According to DFT-r2SCAN, hexagonal B6 Co19 Nd5 (space group P6/mmm, No. 191) has an imaginary part of the interband dielectric function at 0.5 eV of 88, an imaginary part of the interband dielectric function at 0.75 eV of 59, an imaginary part of the interband dielectric function at 1 eV of 45, an imaginary part of the interband dielectric function at 1.25 eV of 35, an imaginary part of the interband dielectric function at 1.5 eV of 32 and an imaginary part of the interband dielectric function at 2 eV of 23.